ordered GaP0.5As0.5 [P3m1, no. 156], (11-20) face, 3.9 Å thin film by HSE06@PBE -> EA 3.50 eV
alpha-cesium hydrogen fluoride, neutral V_H defect, 32-atom supercell by PBE -> total magnetization of the cell 1 Bohr magnetons, largest atomic spin magnetic moment 0.497 Bohr magnetons
AlSc5N6 [C2/m, no. 12], (100) face, 13.2 Å thin film by PBE -> EA 3.27 eV
rhombohedral lanthanum aluminium oxide by PBE -> E_f -3.24 eV atom⁻¹ [experimental value: formation enthalpy -1801.6 kJ/mol (perovskite, 298 K)]
Ni3Te2 [P21/m], (010) surface, 3.8 Å film by PBE -> calculated bandgap energy 0.00 eV
NbTiO4 [Cmmm, no. 65], (100) face, 6.6 Å thin film by LDA (remark: doubtful: it includes the strain energy of another functional's geometry) -> surface formation energy 0.95 J/m^2
alpha-quartz beryllium difluoride, (0001) face, 7.0 Å thin film by LDA -> EA 3.02 eV
tetragonal diplatinum silicide, Cu_Pt defect, substituted fraction x = 1/16 by PBEsol -> substitution energy E_sub 1.20 eV